Within transition-state theory on optB88-vdW//r²SCAN+rVV10, the reaction aniline → aniline* (which only swaps a proton with the surface) on amorphous HfO2 with 6.7 OH/nm² (1.19 nm² supercell, gas pressure 10 Pa) (remark: r2SCAN+rVV10 missed its lab check on sticking probabilities; one patch of a glass that a learned potential made; the saddle may be that of another motion; the step only swaps a proton, and leaves the molecule whole; with estimated vibrations) is found to have an Arrhenius activation energy referenced to the adsorbed state at 250 °C of 1.13 eV, a base-10 logarithm of the unimolecular rate constant from the adsorbed state in s⁻¹ at 250 °C of 2.2 and a log₁₀ of the forward reaction rate per surface site (s⁻¹) at 250 °C, back reaction ignored of 0.8.
the splitting of the Si–Si bond of the SiGe model cluster Si(GeH3)(SiH3)(OH)-SiH3 with water as both reactant and solvent (direct pathway with no adduct intermediate, in pure water, 3 extra water molecules treated explicitly) was studied in PBE0-D3(BJ)/SMD//B3LYP-D4 (remark: this method missed its lab check), where its Gibbs free energy of association of the separated reactants into the reactant complex at 25 °C equals 6.0 kJ/mol, its Gibbs energy change ΔG at 25 °C on going from the separate reactants to the first transition state (in which Si–O forms, Si–Si breaks and H is transferred) equals 109.4 kJ/mol, its ΔG(INT) relative to isolated reactants (bond cleaved, new group on central atom, T = 25 °C) equals 93.4 kJ/mol, its free energy of the hydrogen-transfer transition state TS2 with respect to the isolated reactants at 25 °C equals 92.4 kJ/mol and its Gibbs energy ΔG of the post-reactive complex relative to the reactants at infinite separation (25 °C) equals -54.5 kJ/mol.
Intact adsorbed EtCOOH on bare Si(100), with buckled dimers (p(2×2)) (coverage 0.85 per nm²) was studied in r²SCAN on r²SCAN+rVV10 geometries, where its adsorption-induced vacuum level shift ΔE_vac (relative to the surface without adsorbate) equals -0.03 eV.
Within optB86b-vdW on r²SCAN geometries, an Au-for-Co substitution (AuCo) in CoSi2 in #225 (remark: not checked against measurements) is found to have an Au impurity formation energy, referenced to bulk Au and bulk Co of 1.99 eV.
N in an interstitial position (N_i) in 4H-SiC (4H polytype, charge 0, Cs symmetry, local vibrational mode: the 2nd highest of 4, mostly of atoms other than the defect's N) was studied in PBEsol at r²SCAN's lattice, where its harmonic wavenumber ν̃ equals 1022 cm^-1.
Within rev-vdW-DF2//r²SCAN+rVV10, the etch step *RhCl + *Cl → RhCl2(g) (the Rh is an adatom, and takes Cl from the terrace) on Rh(111) with 1.0×10¹⁴ Cl/cm² on its terrace (0.99 nm^2 surface supercell) (remark: not checked against measurements; a higher saddle may lie on the way; its electronic state is in doubt; r2SCAN+rVV10's magnetism here may be an artefact; the open-shell product is less sure) is found to have an overall activation barrier including product desorption (maximum energy increase from any state to a subsequent one) of 4.36 eV.
the Σ77 (8-23)[11-2] symmetric tilt grain boundary in fcc Al was studied in DFT-r2SCAN, where its r_void,max (void center to nearest nucleus) equals 2.40 Å.
the reactant complex (RC) for MoOCl4 + Si(OCH3)(OSiH3)3 → MoO(OSi(OSiH3)3)Cl3 + CH3Cl in the gas phase (singlet; second reactant: a molecular model of a methoxy group; surface modeled: silica) was studied in PBE0-D3(BJ)//ωB97X-D3(BJ) (remark: not checked against measurements), where its H_rel (298 K, separated reactants as zero) equals -56.4 kJ/mol.